Calculated properties

compound & space group & case & theory & remark & result & measured \\
\hline
BaNi4O8 & R-3m & - & r2SCAN+U & - & ω_max 669 cm^-1; highest zone-centre LO frequency 664 cm^-1; average phonon frequency 411 cm^-1; first-moment Debye temperature 788 K; largest frequency gap in the phonon band structure 0 cm^-1; ZPE 76.4 meV per atom & - \\
CdAlBiTe & R3m, #160 & - & r2SCAN+rVV10 & - & E_f -0.25 eV per atom & - \\
ordered Cd0.75Zn0.25O & Cmmm, #65 & electron transport & r2SCAN with spin–orbit coupling & The undoped crystal's own electrons and holes change the coefficient by 10 μV/K or more up to 10¹⁸ per cm³ at 300 K, up to 10¹⁹ at 600 K and up to 10¹⁹ at 900 K, and the second set's often at heavier doping and lower temperature too. Those values hang on the gap, and on giving electrons and holes the same relaxation time. r2SCAN usually makes a gap too narrow. HSE06 gives these bands a gap of 0.92 eV & Seebeck coefficient (1e+18 cm⁻³ doping, 300 K) -140 uV/K; Seebeck coefficient (1e+19 cm⁻³ doping, 300 K) -103 uV/K; Seebeck coefficient (1e+20 cm⁻³ doping, 300 K) -27 uV/K & - \\
Mo3CoB3 & Cmcm & Co 2p core level, reference: CoTe2, in space group 164 & r²SCAN & - & BE relative to EF 778.39 eV; core-level binding energy shift 0.33 eV; initial-state component of the XPS chemical shift 0.52 eV; core-hole screening contribution to the binding energy shift -0.19 eV & - \\
HgCdTe2 & I-42d & holes & r2SCAN with spin–orbit coupling & The undoped crystal's own electrons and holes change the coefficient by 10 μV/K or more up to 10¹⁸ per cm³ at 300 K, up to 10¹⁹ at 600 K and up to 10¹⁹ at 900 K, and the second set's often at heavier doping and lower temperature too. Those values, of which some even have their sign reversed, hang on the gap, and on giving electrons and holes the same relaxation time. r2SCAN usually makes a gap too narrow. HSE06 gives these bands a gap of 0.48 eV & Seebeck coefficient (1e+18 cm⁻³ doping, 300 K) 316 uV/K; Seebeck coefficient (1e+19 cm⁻³ doping, 300 K) 252 uV/K; Seebeck coefficient (1e+20 cm⁻³ doping, 300 K) 94 uV/K; Seebeck coefficient (1e+21 cm⁻³ doping, 300 K) 28 uV/K & - \\
CsYZnTe3 & Cmcm & - & r2SCAN+rVV10 & - & E_f -1.31 eV per atom & - \\
LiSrC3O3N3 & C2/c, #15 & 600 K & r²SCAN & - & κph 1.3 W/mK; phonon thermal conductivity of the isotopically pure crystal 1.3 W/mK; lattice thermal conductivity κL for 100 nm grains 1.2 W/mK; lattice contribution to the thermal diffusivity 0.43 mm²/s; volumetric heat capacity at constant volume 2.97 MJ/(m³ K); specific-heat-weighted anharmonic phonon linewidth in percent of frequency 5.4 & - \\
Sr6CdSn(BO3)6 & R-3, #148 & - & r²SCAN & - & specific heat at constant volume at 298 K 0.491 J/(g K) & - \\
Bi4Si3O12 & I-43d & - & r²SCAN & - & highest linear electro-optical (Pockels) coefficient 0.48 pm/V; largest EO figure of merit n³r 3.73 pm/V; maximum electro-optic figure of merit n³r/ε (ε along the field) 0.24 pm/V; index of refraction (n) 1.985 & refractive index 2.05 (eulytine, at 589 nm) \\
Ba3In2O5Cl2 & I4/mmm, #139 & free holes & HSE06 with spin–orbit coupling & - & maximum S²σ/τ at 300 K 9.1 ×10¹⁰ W/(m K² s); maximum S²σ/τ at 600 K 18 ×10¹⁰ W/(m K² s); maximum S²σ/τ at 900 K 25 ×10¹⁰ W/(m K² s) & - \\
BaCu2F7 & C2/c, #15 & 300 K & r²SCAN & - & 50% thermal conductivity accumulation frequency at 100 nm grain size 51 cm^-1; 90% thermal conductivity accumulation frequency at 100 nm grain size 161 cm^-1 & - \\
PdPt3Se8 & R-3m, #166 & electron transport & HSE06 with spin–orbit coupling & - & Seebeck coefficient (1e+18 cm⁻³ doping, 600 K) -73 uV/K; Seebeck coefficient (1e+19 cm⁻³ doping, 600 K) -93 uV/K; Seebeck coefficient (1e+20 cm⁻³ doping, 600 K) -131 uV/K; Seebeck coefficient (1e+21 cm⁻³ doping, 600 K) -47 uV/K & - \\